DFT results

| formula | space group | case | method | remark | result |
|---|---|---|---|---|---|
| Ni2Au2In3Sn3 | P3m1 | (10-10)-plane biaxial strain: +1.6%, cell clamped out of plane | DFT (PBEsol) | - | mean density of states in a window of roughly ±0.2 eV centred on E_F 0.354 states/eV per atom; strain energy 6.551 meV atom⁻¹; average of the two in-plane principal stresses (tension taken as positive) 3.150 GPa |
| GaAlNAs | Pmm2 | +1.5% uniaxial strain along [100], other dimensions held | DFT-LDA | doubtful | mean density of states in a window of roughly ±0.2 eV centred on E_F 0.156 states/eV per atom |
| Ru2Co3Ni3 | P-4m2 | - | DFT-LDA | - | mean density of states in a window of roughly ±0.2 eV centred on E_F 1.621 states/eV per atom; spin polarisation near the Fermi level -6.94 %; maximum site-projected spin moment 1.021 Bohr magnetons |
| Cr3MnGaAl | P4mm | - | DFT (PBE) | - | mean density of states in a window of roughly ±0.2 eV centred on E_F 0.722 states/eV per atom |
| LuIn2Al | P4/mmm | in the unit cell of LuIn2Ga | DFT (PBEsol) | doubtful: the k-mesh, or the interpolation on it, may be too coarse | mean density of states in a window of roughly ±0.2 eV centred on E_F 0.455 states/eV per atom; average Fermi velocity 6.499 10⁵ m/s |
| Ti3VC4 | Pm-3m | - | DFT (PBEsol) | - | mean density of states in a window of roughly ±0.2 eV centred on E_F 0.302 states/eV per atom; G_VRH 200.3 GPa; VRH Young's modulus 486.2 GPa; C11 588.4 GPa; C12 130.3 GPa; C44 183.2 GPa |
| GePb3C6 | R3m | - | DFT-LDA | - | mean density of states in a window of roughly ±0.2 eV centred on E_F 0.190 states/eV per atom |
| V2TaCrC4 | C2/m | in the unit cell of V2TaMoC4 | DFT (PBEsol) | - | mean density of states in a window of roughly ±0.2 eV centred on E_F 0.502 states/eV per atom; spin polarisation near the Fermi level -1.48 %; maximum site-projected spin moment 1.637 Bohr magnetons |
| SrCo2ZrO6 | P4/mmm | P = 3 GPa | optB88-vdW | doubtful | mean density of states in a window of roughly ±0.2 eV centred on E_F 0.442 states/eV per atom |
| Ga2CO | P-6m2 | - | DFT (PBE) | - | mean density of states in a window of roughly ±0.2 eV centred on E_F 0.087 states/eV per atom |
| Ca7La | P-6m2 | -2% biaxial strain in the (0001) plane | WC | - | mean density of states in a window of roughly ±0.2 eV centred on E_F 1.534 states/eV per atom; strain energy 5.590 meV atom⁻¹; average of the two in-plane principal stresses (tension taken as positive) -1.223 GPa |
| ordered Ga0.75In0.25N | I4/mmm | - | DFT (PBEsol) | doubtful | mean density of states in a window of roughly ±0.2 eV centred on E_F 0.031 states/eV per atom |